r2SCAN+rVV10 run on W/o-Hf0.5Zr0.5O2/W stack in short circuit ((001)-oriented Pca2_1 film, (110)-oriented metal), 8 cation planes thick, ordered alloy, bcc W strained to fit the film, abrupt single-domain model, polarization counted from cubic fluorite, with 1/2 F added for each outermost cation at its top interface, polarized toward the top interface, at the interface that the polarization points toward (remark: not checked against measurements; the film reconstructed here) finished: Hf(film)–W(electrode) contacts per unit interface area = 13.9 per nm², minimum d(Hf–W) across the interface (film Hf, electrode W) = 2.92 angstrom, avg. contact length, film Hf to electrode W = 3.44 angstrom